Simulation summary

4H-ZnS, -2% [1-100] uniaxial strain by DFT (r2SCAN) -> energy relative to the unstrained cell 2.345 meV/atom, uniaxial stress, positive in tension -1.907 GPa
Al3GaN2P2 (P3m1), under biaxial strain of -1.5% in the (11-20) plane by DFT-PBEsol -> energy relative to the unstrained cell 4.798 meV/atom, mean in-plane stress, positive in tension -3.312 GPa
SiSb4Te7 (P-3m1), under biaxial strain of +2.4% in the (0001) plane by r2SCAN+rVV10 -> energy relative to the unstrained cell 8.534 meV/atom, mean in-plane stress, positive in tension 1.774 GPa
intermetallic CoAg2Cu2 (I4/mmm), +2% (001) biaxial strain, out-of-plane dimension fixed by PET-OMat-S (machine-learned potential) -> energy relative to the unstrained cell 8.353 meV/atom, mean in-plane stress, positive in tension 4.497 GPa
intermetallic IrNiCu2 (C2/m), under biaxial strain of +1% in the (100) plane by PET-OMat-S (machine-learned potential) -> energy relative to the unstrained cell 2.917 meV/atom, mean in-plane stress, positive in tension 3.755 GPa
Sr4AuZn3 (Pmm2), -2% biaxial strain in the (001) plane by DFT-PBEsol (remark: doubtful) -> energy relative to the unstrained cell 2.915 meV/atom
intermetallic Co2Pt5Ni3 (C2/m), under biaxial strain of +0.8% in the (001) plane by EAM (force field) -> energy relative to the unstrained cell 1.292 meV/atom, mean in-plane stress, positive in tension 2.019 GPa
C3H3BrN2O3 (P21/m), under biaxial strain of -0.5% in the (100) plane by r2SCAN+D3(BJ) -> energy relative to the unstrained cell 0.044 meV/atom, mean in-plane stress, positive in tension -0.135 GPa